compound, symmetry, case, functional, calculated Kane energy at the minimum direct band gap [eV]
tetragonal Ba3SiO5, "I4/mcm, no. 140", "gap: HSE06, wavelength: 589, thickness: 500", r2SCAN, 0.00
MgAl10O16, R3m, "gap: HSE06, wavelength: 193, thickness: 500", r2SCAN, 0.12
Ag3AsS4, Pmn21, "gap: HSE06, wavelength: 589, thickness: 500", r2SCAN+rVV10, 1.14